We ran DFT (LDA) on cesium gold bromide (Cs3Au2Br) (space group Immm) and found that its average volume per atom is 42.0 Å^3/atom.